Computed values

compound	space group	system	method	result	expt.
MnAl₂O₄ spinel	-	temperature: 300	Boltzmann equation in the hybrid HSE06	mean ratio of phonon linewidth to phonon frequency at 300 K from the Boltzmann equation with HSE06 force constants 1.10 %; coherence fraction κC/κL at 300 K (HSE06, BTE) 3.63 %	-
tetragonal Nb₃B₂	P4/mbm	-	DFT (r2SCAN)	volume 12.7 Å^3/atom	-
orthorhombic Ti₃Ge	Cmcm	-	DFT (r2SCAN)	shear modulus 58 GPa; Young's modulus E 151 GPa	-
hexagonal C₁₄H₃F₄	P-6	-	DFT (r2SCAN)	reflectance difference between polarizations at 633 nm 2 points; mean imaginary relative permittivity ε″ due to interband transitions in the 800–2500 nm range 0.2; mean absorption cross section per unit volume of a small sphere in water at wavelengths from 700 to 1350 nm 28.0 μm² per μm³; mean absorption cross section per unit volume of a small sphere in water at wavelengths from 400 to 700 nm 3.1 μm² per μm³	-
tetragonal LiCuSb	P4/nmm	-	DFT (r2SCAN)	electrical resistivity due to phonon scattering at 300 K in the direction of highest conductivity, calculated with r²SCAN 11.82 micro-ohm cm	-
trigonal ThRuP₈	P-31c	-	DFT (r2SCAN)	formation energy per atom -0.58 eV atom⁻¹	-
monoclinic Zr₅Te₃I	Cm	-	DFT (r2SCAN)	magnetization M 0.00 Bohr magnetons per atom	-
orthorhombic InGe₂P	Pmn2₁	-	r2SCAN+rVV10	volumetric mass density 5.03 g cm⁻³; cohesive energy 3.72 eV atom⁻¹	-
cubic TaNb₆Al	Pm-3	-	DFT (r2SCAN)	volume 17.9 Å^3/atom	-
Mg2ZnSe6	P21/c	(10-2) surface	r2SCAN+rVV10	surface energy σ 0.46 J/m2	-
alpha-Al₂O₃	-	-	DFT (r2SCAN)	shear modulus 165 GPa; Young's modulus E 407 GPa	shear modulus 163 GPa (corundum, polycrystal, 298 K), Young's modulus 370 GPa (ceramic, sintered)
Ga3O3N	P63/m	-	hybrid DFT (HSE06)	formation energy per atom -1.48 eV atom⁻¹	-